Computed values

[MACE-MPA-0+D3(BJ) (machine-learned potential)] monoclinic In8AlGaSb10 [Cm]: K_0 = 47 GPa
[r²SCAN] orthorhombic InGa2As3 [Imm2], (010) slab, 6.2 Å thick film: computed min. direct gap = 1.207 eV
[r²SCAN] tetragonal YCuAs2 [P4/nmm], (100) slab, 3.9 Å thick film (remark: doubtful: it includes the strain energy of another functional's geometry): γ_surf = 1.03 J/m2
[PET-MAD-S 1.6 (machine-learned potential)] TiSiC2 [R3m], neutral C-on-Ti antisite, 64-atom cell, from the pure elements: ΔE_f = 4.32 eV
[optB88-vdW] α-SnSe, 2D sheet, 3-layer (remark: doubtful): cleavage energy = 0.45 J/m2
[GGA-PBEsol] In3Ga3SeS2Te3, sheet: heat of formation = -0.32 eV/atom
[r²SCAN] monoclinic TaNbP2 [Cm], neutral Kr interstitial, 36-atom simulation cell, with respect to the elemental phases: ΔE_f = 12.52 eV
[MACE-MPA-0 (machine-learned potential)] TiVS4 [P2/m], sheet, 1 layer (remark: doubtful: it includes the strain energy of another functional's geometry): heat of formation = -1.05 eV/atom
[r²SCAN] cubic KBr [Pm-3m], Te-for-Br substitution, 1/16 substitution: M_tot per cell = 0.999 μB, maximum atom-resolved spin moment = 0.414 μB
[PBE+D3(BJ)] trigonal HfTe2 [P-3m1], 2D sheet, 3-layer: average nearest-neighbor distance = 2.872 Å, out-of-plane distance between the outermost atoms = 16.79 Å, average layer spacing d_avg = 6.595 Å
[PET-OMat-S (machine-learned potential)] orthorhombic ScNbSi2 [Pmn2_1] (remark: without LO-TO splitting): ω_max(Γ) = 403 cm⁻¹
[GGA-PBEsol] fluorite-type CoSi2, (110) slab, 7.5 Å thick film: density of states N(E) averaged over approximately E_F ± 0.2 eV = 0.643 states/eV per atom
[vdW-DF-C09] rock-salt CdO: density of states N(E) averaged over approximately E_F ± 0.4 eV = 0.053 states/eV per atom
[DFT-LDA] Hf2SSe3 [Pm], sheet, 3 layers: electron band mass = 0.35 mₑ
[RPBE+D3] Na3OCl [Pm-3m], neutral Cl vacancy, 40-atom cell: computed largest energy gap near the Fermi level = 1.636 eV, computed E_gap (HOMO-LUMO) = 0.000 eV
[EAM (force field)] trigonal TiW3Fe8 [P3m1]: elastic stiffness c44 = 84.79 GPa, maximum phonon frequency at Γ (simulation cell) = 440.3 cm⁻¹
[GGA-PBEsol] tetragonal SrAuSi3 [I4mm], (100) slab, 8.8 Å thick film: workfunction = 3.77 eV
[PET-OMat-S+D3(BJ) (machine-learned potential)] BiSbSeTe2 [Pm]: K_0 = 37 GPa
[GGA-PBEsol] rhombohedral KYF4 [R-3m]: computed bandgap energy = 7.23 eV
[rev-vdW-DF2] PbZrTe3 [R3m], neutral Te vacancy (site 3 of 3), 35-atom cell: average nearest-neighbor outward relaxation at the defect site = -0.252 Å, maximum host-atom displacement = 0.294 Å
[GGA-PBE] orthorhombic OsB2 [Pmmn], (100) surface, 8.6 Å film (remark: doubtful: it includes the strain energy of another functional's geometry): γ_surf = 2.45 J/m2
[PET-OMat-S (machine-learned potential)] trigonal Sc2AlN3 [P-3m1], (10-10) slab, 5.3 Å thick film: γ_surf = 2.35 J/m2
[r²SCAN] tetragonal Nb2ZrTiO8 [I4/mmm]: total magnetic moment per atom = 0.07 μB/atom
[GGA-PBEsol] hexagonal GdCo3Ni2 [P6/mmm]: density of states N(E) averaged over approximately E_F ± 0.4 eV = 1.311 states/eV per atom, DOS spin polarization near E_F = -54.76 %, maximum atom-resolved spin moment = 6.672 μB, mixing energy relative to GdCo5 and GdNi5 in the P6/mmm structure = 6.832 meV per atom